DFT results

Q: What does r²SCAN+rVV10 with HSE06 band edges give for a film of potassium trisulfide (010) (Cmc21) on strontium oxide (100) (Fm-3m)?
A: The E_v(K2S3) - E_v(SrO) is 0.751 eV and the E_c(K2S3) - E_c(SrO) is -1.66 eV.

Q: What does r²SCAN+rVV10 with HSE06 band edges give for a film of zinc pyrovanadate (110) (C2/m) on zirconium molybdate (11-1) (C2/c)?
A: The E_v(Zn2V2O7) - E_v(ZrMo2O8) is 0.860 eV and the E_c(Zn2V2O7) - E_c(ZrMo2O8) is -0.0183 eV.